Computed values

MS2 predicts that Hf2ZrAuN [P4/mmm] (remark: doubtful: it includes the strain energy of another functional's geometry) has a ΔH_mix relative to Hf₃AuN (Pm3̄m) and Zr₃AuN (Pm3̄m) of 0.705 meV atom⁻¹.
DFT (r2SCAN) gives HfZr₅Au₂N₂ [I4/mmm, tetragonal] (remark: doubtful: the cell and its end members may not have kept one structure) a ΔH_mix relative to Hf₃AuN (Pm3̄m) and Zr₃AuN (Pm3̄m) of -1.673 meV atom⁻¹.